DFT results

The (10-10) surface of CaAs2O6 in P-31m (ending in half a plane of CaO2 over As) was studied in r²SCAN, where its surface energy equals 1.19 J/m².
Within r²SCAN, the (001) facet of N1 O2 Zr6 in Pnnm, No. 58 (top layer Zr₂O, then Zr₂N) is found to have a surface energy of 1.82 J/m².
Within r²SCAN, the (100) facet of Ti₅FeSb₂ (titanium iron antimonide) in I4/mcm, No. 140 (top layer Ti, then Sb) is found to have a surface energy of 1.22 J/m².
The (101̄1) facet of Mg2 S1 Se1 in R3̄m, No. 166 (top layer a half-occupied layer of Se, then Mg) was studied in r²SCAN, where its surface energy equals 0.68 J/m².